Calculations on the (1 0 1) surface of Ag$_5$(PO$_4$)Te [P4/nmm] (outermost layer 2 O, subsurface O, from the bulk band edges) with r²SCAN yield an ionization energy of 5.39 eV.

With HSE, we obtain for a zinc divacancy in ZnO (remark: the host may rearrange around v_Zn–v_Zn(0)) a binding energy (positive if they attract) (v_Zn(0) + v_Zn(0) → v_Zn–v_Zn(0)) of 1.48 eV.

With r²SCAN, we obtain for Ru migration by the vacancy mechanism in Co [P63/mmc] (hcp, on Co's site, paired with a vacancy of Co) (remark: In r2SCAN this host's supercell distorts by itself, as its close-packed layers shift by about 0.02 Å into pairs, which gains about 0.3 eV) a migration barrier (in all three dimensions) of 0.82 eV, a top of the highest hop in which the guest moves of 0.52 eV and an activation energy of diffusion of 2.59 eV.

Calculations on Si incorporated on the Al sublattice in AgAlSeS [Cc] (growth conditions most conducive to defect formation) with r2SCAN with HSE06 band edges yield a formation energy with Fermi level at valence band top (charge +1) of -0.73 eV and a formation energy with Fermi level at valence band top (charge -1) of 4.13 eV.

With r2SCAN+rVV10, we obtain for SnGeSe2 [P21/m] an exfoliation energy of 30.8 meV/Å², an exfoliation energy of 139 meV/atom and a layer step in vacuum level of 0.39 eV.

Calculations on antisite N on the Ga sublattice in GaAl$_2$N$_3$ [Cc] with r2SCAN with HSE06 band edges yield a zero phonon line (electron capture at charge +1) of 2.39 eV, a relaxation energy (electron capture at charge +1) of 1.02 eV, a mean phonon energy (electron capture at charge +1) of 56 meV, a lower bound on the Huang Rhys factor (electron capture at charge +1) of 18.1, a classical barrier to nonradiative capture (electron capture at charge +1) of 0.46 eV and an emission peak if radiative (electron capture at charge +1) of 1.38 eV.

Calculations on a Zn self-interstitial in Zn$_4$O(AsO$_4$)$_2$ [P2$_1$/c] (growth conditions most conducive to defect formation) with r2SCAN with HSE06 band edges (remark: further charges may be stable) yield a formation energy with Fermi level in mid gap of 0.11 eV.

With HSE, we obtain for a random solid solution of Sr$_3$V$_{0.5}$Ti$_{1.5}$O$_7$ [I4/mmm] a calculated band gap of 2.49 eV.

With r²SCAN, we obtain for VO(AsO$_4$) [Pnma] a nearest neighbours (V–O) of 1.57 Å and a nearest neighbours (As–O) of 1.67 Å.

Calculations on a neutral Al vacancy in BaAlF5 [P212121] (Al-rich) with r²SCAN yield a defect formation energy of 17.02 eV.

Calculations on O vacancy in TlHCO2 [Pnna] with r2SCAN with HSE06 band edges yield a transition level above valence band (+2/0) of 1.92 eV, a transition level below conduction band (+2/0) of 2.49 eV, a transition level above valence band (0/-1) of 3.42 eV, a transition level below conduction band (0/-1) of 0.99 eV, a transition level above valence band (-1/-2) of 3.88 eV and a transition level below conduction band (-1/-2) of 0.53 eV.

With r2SCAN with HSE06 band edges, we obtain for an O self-interstitial in V$_2$O$_5$ [Cc] (remark: further charges may be stable) a unpaired electrons (charge +3) of 1, a unpaired electrons (charge +2) of 2, a unpaired electrons (charge 0) of 0.00 and a unpaired electrons (charge -2) of 0.00.

Calculations on La incorporated on the Ca sublattice in SrCaSn [Pnma] (growth conditions most conducive to defect formation) with r2SCAN with HSE06 band edges yield a formation energy with Fermi level at valence band top (charge +1) of -0.37 eV and a formation energy with Fermi level at valence band top (charge 0) of 0.29 eV.

Calculations on Ta incorporated on the Hf sublattice neighboring Y incorporated on the Hf sublattice in HfZrO$_4$ [Pc] (long-range-ordered alloy) with HSE yield a binding energy (positive if they attract) (Fermi level at mid-gap) of 0.23 eV and a binding energy (positive if they attract) (between neutral defects) of 4.27 eV.

With r²SCAN, we obtain for C in an interstitial position neighboring F in an interstitial position in Si a binding energy (positive if they attract) (C_i(-1) + F_i(+1) → C_i–F_i(0)) of 2.04 eV and a binding energy (positive if they attract) (C_i(0) + F_i(-1) → C_i–F_i(-1)) of 1.93 eV.

With r2SCAN+rVV10, we obtain for CoCrTe4 [P2/m] a states at Fermi level with spin-orbit coupling of 0.50 per eV per atom.

Calculations on a neutral Se vacancy defect in high-temperature GeSe$_2$ (Wyckoff 4e, x = 0.33, y = 0.61, z = 0.39, selenium-rich growth conditions) with r2SCAN+rVV10 yield a defect formation energy of 1.26 eV.

Calculations on Si incorporated on the As sublattice in BaZn$_2$(AsO$_4$)$_2$ [P2$_1$/c] (4e site at (0.06, 0.09, 0.74), most favorable growth conditions for the defect) with r2SCAN with HSE06 band edges (remark: further charges may be stable) yield a formation energy with Fermi level at valence band top (charge +1) of 1.83 eV, a formation energy with Fermi level at valence band top (charge 0) of 1.55 eV and a formation energy with Fermi level at valence band top (charge -1) of 3.63 eV.

Calculations on a random solid solution of Y$_x$Sc$_{1-x}$VO$_4$ (x = 0.35) [I4$_1$/a] with HSE yield a gaps to the conduction edge at other points (near k = (0.01, 0.27, 1)) of 4.33 eV.

With HSE, we obtain for Mg on Ga's site next to Te on P's site in zinc-blende GaP [F-43m] a binding energy (positive if they attract) (Fermi level at the valence band's top) of 0.49 eV, a binding energy (positive if they attract) (Fermi level at mid-gap) of 0.49 eV, a binding energy (positive if they attract) (Fermi level at the conduction band's bottom) of 0.49 eV and a binding energy (positive if they attract) (between neutral defects) of 2.73 eV.

Calculations on Pb5Sb2S8 [P-3m1] with HSE yield a calculated layer band gap of 0.79 eV.

With r2SCAN+rVV10, we obtain for a neutral Se vacancy defect in 2H-MoSe$_2$ [P6$_3$/mmc] (at the Se-rich extreme) a defect formation energy of 2.99 eV.

Calculations on the (0 1 1) surface of La$_3$Mn$_4$Sn$_4$ [Immm] (outermost layer La, subsurface Mn, Sn, Sn and Mn) with r²SCAN yield a tensile surface stress averaged over directions of 0.4 N/m.

With r²SCAN, we obtain for a random alloy of CuBS1.781Se0.219 [I-42d] an energy of formation of -0.41 eV/atom.

Calculations on C incorporated on the Al sublattice neighboring La incorporated on the Al sublattice in sapphire (Al$_2$O$_3$) with HSE (remark: C_Al–La_Al(+3) may not be converged; the host may rearrange around C_Al–La_Al(+3)) yield a binding energy (positive if they attract) (Fermi level at the valence band's top) of -0.03 eV.

Calculations on the (01-15) surface of Na2Mg(CO3)2 [R-3] (ending in O over O and O, from the bulk band edges) with HSE yield an ionization energy of 7.35 eV.

Calculations on a S self-interstitial in Sb$_4$Se$_3$S$_3$ [Pmc2$_1$] with HSE yield a transition level above valence band (+2/0) of 0.40 eV, a transition level below conduction band (+2/0) of 1.09 eV, a transition level above valence band (0/-2) of 1.25 eV and a transition level below conduction band (0/-2) of 0.24 eV.

With r2SCAN+rVV10, we obtain for the (0 1 0) surface of AgCdInS$_3$ [Cm] (outermost layer AgCdInS$_3$, subsurface AgCdInS$_3$, from the bulk band edges) an ionization energy of 5.64 eV.

Calculations on electron self-trapping in MgHgTe$_2$ [I$\bar{4}$2d] with r2SCAN+rVV10 (remark: no self-trapped carrier was found) yield a trapping energy of 0.00 eV.

With r²SCAN, we obtain for the (102) surface of NiSi3P4 [I-42m] (ending in NiSi3P4 over NiSi3P4, from the bulk band edges) an ionization energy of 5.15 eV.

With r2SCAN+U, we obtain for the (10$\bar{1}$1) surface of BaMn$_2$F$_6$ [P$\bar{3}$1m] (outermost layer F, subsurface F and Mn) a moment within spheres of topmost atoms (Mn) of 4.11 μB.

Calculations on the (0 0 1) surface of clinoenstatite-type MgGeO$_3$ (outermost layer O, subsurface 2 O, from the bulk band edges) with r²SCAN yield an ionization energy of 7.44 eV.